Relaxed structures from a DFT study of the gas-phase insertion In(CH3)3 + GeH2 → In(GeH2CH3)(CH3)2

They can include metastable forms and fragments. Learned potentials proposed many of the starting structures.

A free molecule (3 C, 1 Ge, 11 H and 1 In atoms, singlet), relaxed in ωB97X-D3(BJ):
16
pbc="F F F"
In -0.716 -0.261 0.482
C -2.064 0.01 2.137
H -1.906 -0.788 2.881
H -1.932 0.981 2.636
H -3.108 -0.069 1.791
C -0.867 -2.08 -0.661
H -0.05 -2.763 -0.373
H -1.821 -2.6 -0.484
H -0.763 -1.885 -1.739
C 2.293 0.903 -1.543
H 1.736 0.642 -2.455
H 3.018 1.692 -1.79
H 2.847 0.011 -1.213
Ge 1.059 1.497 -0.138
H 1.898 1.912 1.094
H 0.375 2.797 -0.626
